DFT results

- ordered TiSe1.5S1.5, 2D form, on the lattice of Hf2Se3S3: PBE+SOC (remark: doubtful) ionization potential 5.36 eV